DFT results

| compound | space group | system | method | E_surf [J m-2] |
|---|---|---|---|---|
| trigonal Na2ReBr6(10-11) | P-31m, #162 | - | r2SCAN+rVV10 | 0.20 |
| hcp Hf(0001) | P63/mmc, #194 | - | r2SCAN+rVV10 | 2.17 |
| orthorhombic TiRuGe(1 1 0) | Ima2, #46 | - | DFT-r2SCAN | 2.08 |
| triclinic Fe4Al3Si(1 0 -1) | P-1, #2 | - | DFT-r2SCAN | 1.64 |
| TiNbB4 | P6/mmm | (11-24) surface | r2SCAN+rVV10 | 3.02 |
| tetragonal AlSbO4(1 1 0) | I41md, #109 | - | DFT-r2SCAN | 1.49 |
| orthorhombic CeRuAl(1 0 1) | Pnma, #62 | - | DFT-r2SCAN | 1.38 |
| NiPt3Si4 | P21/m | (210) surface, no spin | DFT-r2SCAN | 1.42 |
| ilmenite CdTiO3 | R-3 | (10-14) surface | DFT-r2SCAN | 0.92 |
| orthorhombic Sc3HfSi8(1 0 1) | Pmm2, #25 | - | DFT (LDA) | 1.80 |
| rhombohedral Ag2HfBr6(10-14) | R-3, #148 | - | r2SCAN+D4 | 0.15 |
| Hf4CuGe4 | C2/m | (11-2) surface | DFT-r2SCAN | 1.39 |